Simulation summary

We ran r2SCANh on CaCu₂Se₂ (No. 164) and found that its net magnetic moment is 0.00 μB per atom.